Simulation summary

- β-Si3N4(0001) with 6.0 NH2 and 6.0 NH per nm², band of the scissor of NH2 bonded to Si (3 modes per cell) at the reacting site before the step N-H* + Mo(NtBu)2(NMe2)2 → N-Mo(NtBu)2(NMe2)* + HNMe2, 1.5 nm² cell: rev-vdW-DF2 (remark: not checked against measurements) infrared intensity (per cell, field normal to the surface) 87 km/mol